formula	space group	method	result
Cu2GaAlO4	I-4	r²SCAN	largest normal-mode wavenumber at the simulation cell's Brillouin-zone center 740.6 cm-1
CsRbK2BeAs2	R3m	HSE	largest normal-mode wavenumber at the simulation cell's Brillouin-zone center 785.1 cm-1; E_mix (ref. Cs2K2BeAs2 and Rb2K2BeAs2, both R-3m) 3.337 meV atom⁻¹
monoclinic CaAlInO4	P21/m	r²SCAN	largest normal-mode wavenumber at the simulation cell's Brillouin-zone center 700.0 cm-1; E_mix (ref. CaAl2O4 and CaIn2O4, both P21/m) 30.1 meV atom⁻¹
monoclinic Zr2TiS2Se4	C2/m	r²SCAN+D3(BJ)	largest normal-mode wavenumber at the simulation cell's Brillouin-zone center 319.7 cm-1
CaCdF4	P4/mmm	GGA-PBEsol	largest normal-mode wavenumber at the simulation cell's Brillouin-zone center 393.6 cm-1; E_mix (ref. CaF2 and CdF2, both Fm-3m) 2.369 meV atom⁻¹
monoclinic SiC	C2/m	PET-MAD-S 1.6 (machine-learned potential)	largest normal-mode wavenumber at the simulation cell's Brillouin-zone center 924.3 cm-1
orthorhombic PbAsO2I	Cmcm	r²SCAN	largest normal-mode wavenumber at the simulation cell's Brillouin-zone center 586.3 cm-1
cubic Si3P4	Fd-3m	r²SCAN	largest normal-mode wavenumber at the simulation cell's Brillouin-zone center 456.7 cm-1
cubic HfIr3	Pm-3m	r²SCAN	largest normal-mode wavenumber at the simulation cell's Brillouin-zone center 193.0 cm-1; Hill-averaged Poisson ratio 0.265; polycrystalline P-wave velocity 5.088 km s⁻¹; speed of sound (shear waves, polycrystal) 2.877 km s⁻¹; Debye characteristic temperature from elastic data 383.6 K
tetragonal Zr4PtAu	P4/mmm	PET-OMat-S (machine-learned potential)	largest normal-mode wavenumber at the simulation cell's Brillouin-zone center 217.3 cm-1
tetragonal Ti2CuHg	P4/mmm	r²SCAN	largest normal-mode wavenumber at the simulation cell's Brillouin-zone center 290.3 cm-1
triclinic Ag2AlGaS3Te	P1	r²SCAN	largest normal-mode wavenumber at the simulation cell's Brillouin-zone center 423.3 cm-1; E_mix (ref. Ag2Al2S3Te and Ag2Ga2S3Te, both C2) 0.899 meV atom⁻¹
monoclinic Ba3Cd2Sb4	C2/m	PET-OMat-S (machine-learned potential)	largest normal-mode wavenumber at the simulation cell's Brillouin-zone center 163.4 cm-1
orthorhombic Sc3AlN4	Amm2	HSE	largest normal-mode wavenumber at the simulation cell's Brillouin-zone center 735.9 cm-1
tetragonal AgGa2AsS2	I-4m2	r²SCAN	largest normal-mode wavenumber at the simulation cell's Brillouin-zone center 344.1 cm-1
tetragonal CsNaTe	P4/nmm	HSE	largest normal-mode wavenumber at the simulation cell's Brillouin-zone center 176.0 cm-1
tetragonal BaSrCl2Br2	P4mm	r²SCAN	largest normal-mode wavenumber at the simulation cell's Brillouin-zone center 180.6 cm-1; E_mix (ref. SrClBr and BaClBr, both P4/nmm) 7.342 meV atom⁻¹
cubic Sr2OsH6	Fm-3m	GGA-PBEsol	largest normal-mode wavenumber at the simulation cell's Brillouin-zone center 1896 cm-1
monoclinic Ba3SrAsSe2I	Pm	HSE	largest normal-mode wavenumber at the simulation cell's Brillouin-zone center 148.3 cm-1; E_mix (ref. Ba4AsSe2I and Sr4AsSe2I, both P2/m) 10.54 meV atom⁻¹
tetragonal Ca2AuSb	I4/mmm	HSE	largest normal-mode wavenumber at the simulation cell's Brillouin-zone center 229.4 cm-1
monoclinic BaSrCaB2O6	Cm	r²SCAN+D4	largest normal-mode wavenumber at the simulation cell's Brillouin-zone center 1255 cm-1; E_mix (ref. Ba2CaB2O6 and Sr2CaB2O6, both C2/m) 10.28 meV atom⁻¹
monoclinic MgZn4HgO6	C2	GGA-PBEsol	largest normal-mode wavenumber at the simulation cell's Brillouin-zone center 517.6 cm-1
SbAsP6	R3	r²SCAN	largest normal-mode wavenumber at the simulation cell's Brillouin-zone center 415.2 cm-1; E_mix (ref. AsP3 and SbP3, both R3) 8.066 meV atom⁻¹
monoclinic Rb4H2O2BrCl	Pm	GGA-PBEsol	largest normal-mode wavenumber at the simulation cell's Brillouin-zone center 3647 cm-1; E_mix (ref. Rb2HOBr and Rb2HOCl, both P21/m) 1.9 meV atom⁻¹